Simulation summary

crystal  case  theory  remark  kt² [%]
wurtzite GaN with 33.3% In on the cation sublattice  (0001) film at -2% biaxial strain, one quasi-random Ga32In16N48 cell  r2SCAN meta-GGA  not checked against measurements  1.2
wurtzite-structure AlN containing 8.33 at.% magnesium and 8.33 at.% silicon relative to total cations  (0001) film at +2% biaxial strain, one quasi-random Al40Mg4Si4N48 cell  r2SCAN+rVV10  this method missed its lab check  12.2